{"formula": "tetragonal SnCuY", "sg": "P4/nmm", "xc": "hybrid DFT (HSE06)", "computed energy band gap [eV]": 0.0}
{"formula": "trigonal SnZnTeO6", "sg": "P-31c", "xc": "DFT (r2SCAN)", "computed energy band gap [eV]": 2.1}
{"formula": "hexagonal BaCoCO3F2", "sg": "P6_3", "xc": "hybrid DFT (HSE06)", "computed energy band gap [eV]": 5.0}
{"formula": "Ca(OH)I·4H2O", "sg": "P-1", "xc": "hybrid DFT (HSE06)", "computed energy band gap [eV]": 4.4}
{"formula": "C4H14MnN8O6", "sg": "P-1", "xc": "hybrid DFT (HSE06)", "computed energy band gap [eV]": 2.1}
{"formula": "orthorhombic YPS", "sg": "Pnma", "xc": "hybrid DFT (HSE06)", "computed energy band gap [eV]": 0.3}
{"formula": "La2NiTiS5", "sg": "Cmc21", "xc": "DFT (r2SCAN)", "computed energy band gap [eV]": 0.0}
{"formula": "inverse spinel Co2CuO4", "sg": "Imma", "xc": "hybrid DFT (HSE06)", "computed energy band gap [eV]": 0.9, "observed": "Co2CuO4 (spinel, Fd-3m): optical gap 1.38 eV (powder, direct transition, 32 nm crystallites, diffuse reflectance)"}